crystal, symmetry, system, theory, average DOS within approximately ±0.4 eV of the Fermi level [states/eV per atom], near-EF spin polarization [%], maximum local spin moment [μ_B], strain energy Es [meV/atom], stress along the uniaxial loading direction (positive for tension) [GPa]
VMo2WS8, P3m1, +3% uniaxial strain along [11-20], PBE+D3(BJ), 0.153, -24.98, 0.719, 9.036, 5.620